Computed values

According to DFT-HSE06, wurtzite AlN doped with Zn on 6.25% of cation sites and charge-compensated by vacancies on 2.08% of the N sites (stress-free, one quasi-random Al45Zn3N47 cell) has an open-circuit longitudinal sound velocity along the c axis of 10.55 km/s. According to DFT (LDA), wurtzite-type AlN with magnesium substituted on 25% and silicon on 25% of the cation sites (stress-free, one quasi-random Al24Mg12Si12N48 cell) has an open-circuit longitudinal sound velocity along the c axis of 10.45 km/s. According to DFT-HSE06, wurtzite AlN with Lu on 50% of the cation sites (stress-free, one quasi-random Al24Lu24N48 cell) has an open-circuit longitudinal sound velocity along the c axis of 5.60 km/s. At the DFT (LDA) level, indium-doped wurtzite GaN (8.33% of cation sites) ((0001) film at +3% biaxial strain, one quasi-random Ga44In4N48 cell) (remark: not checked against measurements) shows an open-circuit longitudinal sound velocity along the c axis of 7.47 km/s. According to r2SCAN+rVV10, wurtzite ZnO doped with Ga (8.33% of cation sites), charge-compensated by cation vacancies (4.17% of cation sites) (stress-free, one quasi-random Zn42Ga4O48 cell) (remark: not checked against measurements) has an open-circuit longitudinal sound velocity along the c axis of 6.19 km/s. At the r2SCAN+rVV10 level, wurtzite-type AlN with beryllium substituted on 4.17% and silicon on 4.17% of the cation sites (stress-free, one quasi-random Al44Be2Si2N48 cell) shows an open-circuit longitudinal sound velocity along the c axis of 11.22 km/s. According to DFT-PBEsol, wurtzite AlN doped with Zr (6.25% of cation sites), charge-compensated by cation vacancies (2.08% of cation sites) ((0001) film at +3% biaxial strain, one quasi-random Al44Zr3N48 cell) (remark: not checked against measurements) has an open-circuit longitudinal sound velocity along the c axis of 9.11 km/s. According to DFT-PBEsol, wurtzite GaN with Zn on 8.33% of the cation sites and Hf on 8.33% of the cation sites ((0001) film at 0% biaxial strain, one quasi-random Ga40Zn4Hf4N48 cell) (remark: not checked against measurements) has an open-circuit longitudinal sound velocity along the c axis of 7.08 km/s. At the DFT-PBEsol level, neodymium-doped wurtzite AlN (25% of cation sites) (stress-free, one quasi-random Al36Nd12N48 cell) shows an open-circuit longitudinal sound velocity along the c axis of 7.63 km/s. According to DFT (LDA), yttrium-doped wurtzite Al0.67Sc0.33N (2.08% of cation sites) (stress-free, one quasi-random Al31Sc16YN48 cell) has an open-circuit longitudinal sound velocity along the c axis of 8.41 km/s. At the DFT (LDA) level, yttrium-doped wurtzite Al0.75Sc0.25N (16.7% of cation sites) ((0001) film at +1% biaxial strain, one quasi-random Al28Sc12Y8N48 cell) (remark: not checked against measurements) shows an open-circuit longitudinal sound velocity along the c axis of 7.81 km/s. At the DFT-r2SCAN level, erbium-doped wurtzite AlN (33.3% of cation sites) (stress-free, one quasi-random Al32Er16N48 cell) shows an open-circuit longitudinal sound velocity along the c axis of 6.76 km/s. According to DFT-r2SCAN, wurtzite-type GaN with calcium substituted on 25% and tantalum on 12.5% of the cation sites (stress-free, one quasi-random Ga30Ca12Ta6N48 cell) (remark: not checked against measurements) has an open-circuit longitudinal sound velocity along the c axis of 5.20 km/s. According to DFT-r2SCAN, scandium-doped wurtzite AlN (41.7% of cation sites) ((0001) film at 0% biaxial strain, one quasi-random Al28Sc20N48 cell) (remark: not checked against measurements) has an open-circuit longitudinal sound velocity along the c axis of 8.32 km/s. At the r2SCAN+rVV10 level, scandium-doped wurtzite GaN (8.33% of cation sites) ((0001) film at -1% biaxial strain, one quasi-random Ga44Sc4N48 cell) (remark: not checked against measurements) shows an open-circuit longitudinal sound velocity along the c axis of 8.02 km/s. At the DFT (LDA) level, boron-doped wurtzite GaN (4.17% of cation sites) ((0001) film at +1% biaxial strain, one quasi-random Ga46B2N48 cell) (remark: not checked against measurements) shows an open-circuit longitudinal sound velocity along the c axis of 8.13 km/s. At the DFT-HSE06 level, wurtzite-type AlN with strontium substituted on 4.17% and tin on 4.17% of the cation sites (stress-free, one quasi-random Al44Sr2Sn2N48 cell) shows an open-circuit longitudinal sound velocity along the c axis of 10.11 km/s. According to DFT-HSE06, wurtzite Al0.67Sc0.33N doped with Ca on 6.25% of cation sites and charge-compensated by vacancies on 2.08% of the N sites (stress-free, one quasi-random Al29Sc16Ca3N47 cell) has an open-circuit longitudinal sound velocity along the c axis of 8.63 km/s. According to DFT-PBEsol, magnesium-doped wurtzite ZnO (66.7% of cation sites) ((0001) film at -1% biaxial strain, one quasi-random Mg32Zn16O48 cell) (remark: not checked against measurements) has an open-circuit longitudinal sound velocity along the c axis of 7.43 km/s. At the DFT-r2SCAN level, yttrium-doped wurtzite Ga0.75Sc0.25N (2.08% of cation sites) (stress-free, one quasi-random Ga35Sc12YN48 cell) (remark: not checked against measurements) shows an open-circuit longitudinal sound velocity along the c axis of 7.25 km/s. According to DFT (LDA), lutetium-doped wurtzite GaN (8.33% of cation sites) ((0001) film at -2% biaxial strain, one quasi-random Ga44Lu4N48 cell) (remark: not checked against measurements) has an open-circuit longitudinal sound velocity along the c axis of 7.56 km/s. At the DFT-PBEsol level, wurtzite-type AlN with strontium substituted on 25% and hafnium on 25% of the cation sites (stress-free, one quasi-random Al24Sr12Hf12N48 cell) shows an open-circuit longitudinal sound velocity along the c axis of 5.32 km/s. At the DFT-PBEsol level, scandium-doped wurtzite AlN (8.33% of cation sites) ((0001) film at -3% biaxial strain, one quasi-random Al44Sc4N48 cell) (remark: not checked against measurements) shows an open-circuit longitudinal sound velocity along the c axis of 10.86 km/s. At the DFT-r2SCAN level, wurtzite Al0.67Sc0.33N with Ge on 18.8% of the cation sites and compensating vacancies on 6.25% of the cation sites (stress-free, one quasi-random Al20Sc16Ge9N48 cell) shows an open-circuit longitudinal sound velocity along the c axis of 7.83 km/s. At the DFT (LDA) level, wurtzite ZnO with Mg on 16.7% of the cation sites (stress-free, one quasi-random Zn40Mg8O48 cell) (remark: not checked against measurements) shows an open-circuit longitudinal sound velocity along the c axis of 6.72 km/s. At the DFT (LDA) level, wurtzite AlN with Ca on 12.5% of the cation sites and Sn on 12.5% of the cation sites (stress-free, one quasi-random Al36Ca6Sn6N48 cell) shows an open-circuit longitudinal sound velocity along the c axis of 8.83 km/s. According to DFT-r2SCAN, wurtzite Zn0.67Mg0.33O with Be on 16.7% of the cation sites (stress-free, one quasi-random Zn24Mg16Be8O48 cell) (remark: not checked against measurements) has an open-circuit longitudinal sound velocity along the c axis of 7.25 km/s. According to DFT-HSE06, wurtzite Al0.75Sc0.25N with Hf on 8.33% of the cation sites and C on 8.33% of the anion sites (stress-free, one quasi-random Al32Sc12Hf4C4N44 cell) has an open-circuit longitudinal sound velocity along the c axis of 8.14 km/s. At the DFT (LDA) level, wurtzite AlN with Sc on 33.3% of the cation sites ((0001) film at -2% biaxial strain, one quasi-random Al32Sc16N48 cell) (remark: not checked against measurements) shows an open-circuit longitudinal sound velocity along the c axis of 8.98 km/s. According to r2SCAN+rVV10, wurtzite-type AlN with magnesium substituted on 16.7% and tantalum on 8.33% of the cation sites ((0001) film at -2% biaxial strain, one quasi-random Al36Mg8Ta4N48 cell) (remark: not checked against measurements) has an open-circuit longitudinal sound velocity along the c axis of 9.36 km/s. According to DFT-PBEsol, lutetium-doped wurtzite GaN (16.7% of cation sites) ((0001) film at -1% biaxial strain, one quasi-random Ga40Lu8N48 cell) (remark: not checked against measurements) has an open-circuit longitudinal sound velocity along the c axis of 6.63 km/s. According to r2SCAN+rVV10, wurtzite-type AlN with calcium substituted on 25% and titanium on 25% of the cation sites (stress-free, one quasi-random Al24Ca12Ti12N48 cell) has an open-circuit longitudinal sound velocity along the c axis of 8.17 km/s.